First-principles data

The (0001) facet of corundum-type In2O3 in #167 (4.9 Å thick film) was studied in PBE+D3 (remark: doubtful: it includes the strain energy of another functional's geometry), where its surface energy equals 1.4 J/m2. The (010) surface of Ru2PtNi in Cm (5.3 Å film) was studied in DFT-PBEsol, where its surface energy equals 2.9 J/m2.